Simulation summary

compound & symmetry & functional & V/N [Å3/atom] \\
\hline
rhombohedral WVCO & R3m & GGA-PBE & 10.6 \\